Q: What does r2SCAN give for Sr2RhRuO6 (C2/m)?
A: The total magnetic moment per atom is 0.00 μB/atom.

Q: What does r2SCAN give for Sc₃Nb (#139)?
A: The V_zz(Nb) is -3.79 ×10²¹ V/m², the quadrupole asymmetry parameter for niobium is 0.00, the abs(C_Q) for Nb is 29.4 MHz and the maximum niobium nuclear quadrupole resonance (NQR) frequency is 4.89 MHz.